Calculated properties

At the r²SCAN+SOC level, BaAg2As2 (I4/mmm) shows a heat of formation of -0.58 eV atom⁻¹.
At the PET-OMat-S (machine-learned potential) level, GaAl3N3As (Amm2, No. 38) shows a heat of formation of -0.69 eV atom⁻¹.
According to GGA-PBEsol, Al2Te3 (Cc) (at 0.5 GPa) has a volume of 30.5 Å³ per atom.
At the BEEF-vdW level, MgHg4S4Se (R3m, No. 160) (+1.6% biaxial strain in the (0001) plane) shows a volume of 28.2 Å³ per atom.
At the SOGGA level, In3GaPSb3 (Pm, No. 6) shows a heat of formation of -0.02 eV atom⁻¹.
At the MACE-MPA-0 (machine-learned potential) level, NaK3S2 (P-4m2) shows an elastic stiffness c44 of 4.78 GPa, a Poisson's ratio (Hill) of 0.298, an isotropic aggregate VP of 3.919 km s⁻¹, a polycrystalline shear wave velocity of 2.103 km s⁻¹ and an elastic Debye temperature θD of 220.2 K.
At the r²SCAN level, Lu4CS2 (Cmmm, No. 65) shows an intrinsic resistivity at 300 K of 28.0 μΩ·cm.
According to PET-OMat-S (machine-learned potential), Mg2RhAl3 (P6_3/mmc, No. 194) has a volume of 17.0 Å³ per atom.
According to GGA-PBEsol, Cs2Ag2TiTe4 (C222) has a bulk modulus K of 22 GPa.
According to r²SCAN-L, CuPt2Si (C2/m, No. 12) (remark: doubtful: it includes the strain energy of another functional's geometry) has a heat of formation of -0.33 eV atom⁻¹.
According to r²SCAN, Zr3GeO8 (P-43m, No. 215) (remark: without LO-TO splitting) has a highest phonon wavenumber at q = 0 (without LO–TO splitting) of 755 1/cm.
According to QSGW, Na2InGaH4 (Amm2, No. 38) (+2.4% uniaxial strain along [001]) has a calculated minimum direct band gap of 2.273 eV.
At the SevenNet-l3i5 (machine-learned potential) level, Fe7Pd (R-3m, No. 166) shows a lowest optical-branch frequency at the BZ center (negative for an imaginary mode) of 101.0 1/cm.
At the TASK level, BaSrCaAs2 (Cmc2_1, No. 36) shows a conduction-band effective mass of 0.46 m₀.
According to GGA-PBEsol, RaS2 (C2/c, No. 15) (+1.6% biaxial strain in the (001) plane, other dimensions held) (remark: without LO-TO splitting) has a highest phonon wavenumber at q = 0 (without LO–TO splitting) of 456 1/cm.
At the PBEsol+D3 level, BiAlF6 (R-3, No. 148) (at 8 GPa) shows a calculated minimum direct band gap of 5.093 eV.
According to r²SCAN, Pb4SnTe5 (C2/m, No. 12) has a volume of 34.4 Å³ per atom.
According to LAK, ZrCoNiSi2 (I-4m2, No. 119) (+2% uniaxial strain along [001]) has a near-Fermi-level density of states (DOS, window half-width ≈ 0.2 eV) of 0.366 states/eV per atom, a near-EF spin polarization of 8.51 % and a highest spin moment of any atom of 1.177 μB.
According to HISS+SOC, HfZrMo2 (P4/mmm, No. 123) (on the lattice of HfTaMo2) has a calculated band-gap energy of 0.00 eV.
According to GGA-PBEsol, Y10PN (P2/m, No. 10) (+2% biaxial strain in the (001) plane) has a volume of 28.5 Å³ per atom.
At the GFN1-xTB (tight binding) level, Ga3InP3Sb (Amm2) shows a lowest optical-branch frequency at the BZ center (negative for an imaginary mode) of 38.09 1/cm.
According to TPSS, SnGe3 (P-4m2, No. 115) (+1% biaxial strain in the (001) plane, other dimensions held) has a near-Fermi-level density of states (DOS, window half-width ≈ 0.2 eV) of 0.071 states/eV per atom, a strain-induced change in total energy of 2.043 meV/atom and an avg. in-plane stress (+ = tension) of 1.171 GPa.
At the GGA-PBEsol level, 3C-AlN shows a maximum phonon frequency at Γ (simulation cell) of 702.5 1/cm.
According to MS-PBEl, Nb3SeO8 (C2/m, No. 12) has a near-Fermi-level density of states (DOS, window half-width ≈ 0.4 eV) of 0.557 states/eV per atom.
According to r²SCAN, KAl2BiO6 (R3, No. 146) (at 8 GPa) (remark: doubtful) has an orientationally averaged electronic relative permittivity εr,∞ of 5.290 and a polarization-averaged long-wavelength refractive index of 2.300.
According to r²SCAN, AlPbO3 (P-31m, No. 162) (-0.5% uniaxial strain along [11-20]) has a volume of 14.9 Å³ per atom.
At the SevenNet-l3i5 (machine-learned potential) level, SrCo2Al3 (P6/mmm, No. 191) shows a volume of 17.2 Å³ per atom.
At the r²SCAN level, AuCuGa2Te4 (I-42m) shows a D_calc of 6.585 g/cm3, an average distance from each atom to its closest neighbor of 2.604 angstrom, a cell length a of 6.109 angstrom, a lattice constant c of 12.30 angstrom and an average nearest-neighbor distance at the 4-coordinate Ga site of 2.671 angstrom.
According to r²SCAN, Ca2N2F (C2/c, No. 15) (+2% biaxial strain in the (001) plane, other dimensions held) has an average distance from each atom to its closest neighbor of 1.930 angstrom, a shortest N–neighbor distance in the first coordination shell of 1.330 angstrom and a longest N–neighbour distance in the first coordination sphere of 1.330 angstrom.
According to DFT-LDA, NbAl2Mn3 (P4/mmm, No. 123) (on the lattice of HfAl2Mn3) (remark: doubtful: it relaxed to a cell whose proportions differ from the given one's by over 8%) has a calculated band-gap energy of 0.00 eV.
At the PET-MAD-S 1.6+D3(BJ) (machine-learned potential) level, AgAuIn2Te4 (Fmm2) shows a Hill-averaged shear modulus GH of 12.61 GPa, a modulus of elasticity (Hill average) of 31.53 GPa, a maximum phonon frequency at Γ (simulation cell) of 207.6 1/cm, an E_mix (ref. AuInTe2 and AgInTe2, both I-42m) of -2.594 meV/atom, a Poisson's ratio (Hill) of 0.250 and an isotropic aggregate VP of 2.393 km s⁻¹.
According to MACE-MPA-0 (machine-learned potential), Zn2Hf2SO5 (P1, No. 1) has a bulk modulus K of 150 GPa.